Computed values

| Crystal | Space group | Case | Method | Remark | Result | experiment |
|---|---|---|---|---|---|---|
| Cs3Bi2Br9 perovskite | - | -1.5% biaxial strain parallel to (0001) | hybrid DFT (HSE06) | - | ε_⊥ (normal to the (0001) plane) 1.165 % | - |
| Al3NPSb | P3m1, No. 156 | - | hybrid DFT (HSE06) | doubtful | density of electronic states g(E) within roughly 0.2 eV on either side of the Fermi level 0.222 states/eV per atom | - |
| L10 CoPt | P4/mmm | - | rSCAN | - | computed VBM–CBM gap 0.0 eV | CoPt (phase not stated): band gap 0 eV (metallic, no gap) |
| Cd4SiGeO8 | F-43m | - | HLE16 | - | computed VBM–CBM gap 2.0 eV | - |
| Ag2TaPO6 | P-1, No. 2 | - | HSE12s | - | computed VBM–CBM gap 4.0 eV | - |
| Hf2TaSe4Te2 | C2/m | - | rVV10 | - | atomic volume 27 Å³/atom | - |
| BaSrMgB2S6 | Cm, No. 8 | -2% biaxial strain parallel to (100) | r²SCAN+D3(BJ)-ATM | - | mean clamped-ion dielectric constant 4.747; n_avg (long-wavelength limit, mean over directions) 2.179 | - |
| SrPbTi2O6 | Pmm2, No. 25 | - | DD-RSH-CAM | - | computed VBM–CBM gap 4.2 eV | Pb0.5Sr0.5TiO3 (alloy): optical gap 3.55 eV (film) |